Simulation summary

| formula | symmetry | system | theory | result |
|---|---|---|---|---|
| CoFeSiTi2 | Cm, no. 8 | - | r2SCAN | enthalpy of formation -0.49 eV per atom |
| O7Si2Ti2 | C2/c, no. 15 | - | r²SCAN+U | compression modulus 174 GPa |
| Mo2O5 | Pc, no. 7 | - | r²SCAN+U | net spin moment 0.00 μB per atom |
| CuGeIn2O6 | Amm2, no. 38 | - | r2SCAN | mean atomic volume 11.5 Å^3/atom |
| sulvanite-type Cu3Se4Ta(100) surface | - | - | r²SCAN+rVV10 | ionization energy 4.71 eV |
| Cr2O6Re | P4_2/mnm, no. 136 | - | r²SCANh | net spin moment 0.78 μB per atom |
| TcRu3 | P63/mmc | (0001) surface | r2SCAN | E_surf 2.78 J m-2 |
| YGa3Ge | C2/m | - | r2SCAN | net spin moment 0.00 μB per atom |
| Cd2OTe | I-42d, no. 122 | - | r2SCAN | density 6.43 g/cm^3; energy relative to the most stable decomposition products 125 meV atom⁻¹; cohesive energy per atom 2.60 eV per atom |
| BaLaO5Sb | P-1, no. 2 | - | r2SCAN | enthalpy of formation -2.71 eV per atom |
| Ta2VBi | P42/mmc | - | r²SCAN+rVV10 | net spin moment 0.00 μB per atom |
| Th14Hf7TiO44 | P1 | - | HSE06 | computed E_gap 5.10 eV |
| GaO6Y3 | Pm, no. 6 | NSP calculation | r²SCAN+U | mean atomic volume 12.8 Å^3/atom |
| O8Ru3Ti | Immm, no. 71 | - | r2SCAN | enthalpy of formation -1.68 eV per atom |
| AlBe3Mn12Nb8 | P2/m, no. 10 | - | r2SCAN | enthalpy of formation -0.11 eV per atom |
| Fe6O12Se(0001) surface | R-3, no. 148 | - | r2SCAN | E_surf 0.76 J m-2 |
| Mn2RhTe6 | P-31m | - | r²SCAN+rVV10 | net spin moment 0.00 μB per atom |
| In2N4W | Imma, no. 74 | - | r2SCAN | computed lowest direct bandgap 1.59 eV |
| La2Sb3V5 | R-3m, no. 166 | - | r²SCAN+rVV10 | max. atomic moment 1.70 μB; J_s 0.02 T; magnitude of the spin polarization at the Fermi level 5 % |
| Nb4S6Te2Ti | P6_3/mmc, no. 194 | - | r2SCAN | compression modulus 77 GPa |
| KS6Sb3 | C2/c, no. 15 | - | r2SCAN | enthalpy of formation -0.47 eV per atom |
| BiCuSb2 | P-3, no. 147 | - | r²SCAN+rVV10 | enthalpy of formation 0.07 eV per atom |
| Mg3RuO5 | Cmc21 | - | r2SCAN | computed E_gap 0.32 eV |
| N2TiW | P4/mmm, no. 123 | - | PBEsol+DMFT at 600 K with a fixed double counting, paramagnetic | DMFT gap in the paramagnetic phase 0.0 eV; mass renormalisation factor within DMFT 1.09; DMFT electronic specific heat coefficient per formula unit 5.3 mJ/(mol K²); largest instantaneous local magnetic moment along one axis from DMFT 1.49 μB; largest long-lived local moment along one axis in paramagnetic DMFT 0.10 μB |